[r²SCAN+SOC] MoRu2Si [P4/mmm, tetragonal], neutral Mo vacancy, supercell size: 32 atoms, reference: pure elements: E_f = 2.87 eV
[PET-MAD-S 1.6 (machine-learned potential)] Rh2Cu5 [P-1, triclinic], neutral H interstitial, 28-atom simulation cell, Cu-rich chemical potentials: E_f = 0.16 eV
[r²SCAN+SOC] Ti2NbTa2C5 [R-3m, rhombohedral], neutral Ta vacancy, supercell size: 40 atoms, reference: pure elements: E_f = 5.65 eV
[PBEsol] Sb4O5Br2 [P21/c], neutral H interstitial, 44-atom cell, from the pure elements: E_f = 1.12 eV